Simulation summary

Within hybrid DFT (HSE06), N2 Nb3 O1 [P4/mmm] (remark: doubtful: it includes the strain energy of another functional's geometry) is found to have an energy of mixing from NbO and NbN in the Pm-3m structure of -109.8 meV/atom.